First-principles data

formula	space group	case	theory	⟨d(N–Ge)⟩ (defect N, 3 neighbors, 64-site cell, 1 k-point) [angstrom]	⟨d(S–Ge)⟩ (defect S, 3 neighbors, 64-site cell, 1 k-point) [angstrom]
diamond-cubic Ge	Fd-3m	N on Ge's site next to S on Ge's site, at the measured lattice, charge +1, C3v symmetry	RPBE	1.956	2.407